First-principles data

| crystal | space group | method | result |
|---|---|---|---|
| Ti3CN | P3112 | DFT-r2SCAN | modulus of rigidity (G) 129 GPa; Young's modulus 317 GPa |
| (011̄5) BaAc₂O₄ surface | No. 166 | DFT-r2SCAN | E_ad (intact CH₄, r2SCAN) -0.15 eV |